DFT results

Task: estimate the SevenNet-0+D3(BJ) (machine-learned potential) result for triclinic ordered BiSbS1.5Se1.5 (P1, No. 1).
Answer: volume 26 Å³/atom

Q: What does DFT (PBE) give for a neutral H vacancy in rhombohedral Mn2NH (R-3m, No. 166) (28-atom cell)?
A: The mean radial displacement of the defect's first coordination shell (positive outward) is 0.006 angstrom and the maximum atomic displacement in the host lattice is 0.012 angstrom.

Task: estimate the DFT (PBE) result for the (11-20) face of rhombohedral In2CS (R3m, No. 160) (7.6 Å film) (remark: doubtful: it includes the strain energy of another functional's geometry).
Answer: γ_surf 0.7 J m⁻²

Task: estimate the AM05 result for Cu substituting for Pd (next to 3 Ni and 9 Pd) in NiPd (P-3m1) (8.33% Cu).
Answer: density of states N(E) averaged over approximately EF ± 0.4 eV 1.518 states/eV per atom, near-EF spin polarization -52.18 %, M_tot per cell 11.08 μB and maximum local spin moment 0.779 μB

Q: What does DFT (PBE) give for the (11-20) surface of LaLuO3 (P3m1) (5.6 Å film)?
A: The EA is 1.5 eV.

Q: What does DFT (PBE) give for triclinic Na4TeO5 (P-1, No. 2)?
A: The conduction-band effective mass is 0.43 m0.

Task: estimate the DFT (PBE) result for Al at the Si position (site 2 of 2) in tetragonal ordered Hf0.5Zr0.5SiO4 (I-4m2, No. 119) (1 in 6) (remark: doubtful: it includes the strain energy of another functional's geometry).
Answer: substitution energy 2.5 eV

Q: What does DFT (PBEsol) give for the (110) face of tetragonal Zn2AuV (P4/mmm, No. 123) (5.8 Å film)?
A: The work function Φ is 4.6 eV.